Compound & Space group & Case & Theory & Remark & Result \\
\hline
wurtzite GaN & P6$_3$mc & Sb replacing Ga (SbGa) & HSE & - & minimum Sb–N interatomic distance in charge state +2 1.97 angstrom; Sb displacement from the ideal lattice site, charge state +2 0.02 angstrom; minimum Sb–N interatomic distance in charge state +1 2.06 angstrom; Sb displacement from the ideal lattice site, charge state +1 0.02 angstrom; minimum Sb–N interatomic distance in charge state 0 2.08 angstrom; Sb displacement from the ideal lattice site, charge state 0 0.08 angstrom \\
Si$_2$CN$_4$ & Aea2 & Sb replacing Si (SbSi) & r²SCAN & this charge state isn't settled & minimum Sb–N interatomic distance in charge state -3 2.04 angstrom; Sb displacement from the ideal lattice site, charge state -3 0.93 angstrom \\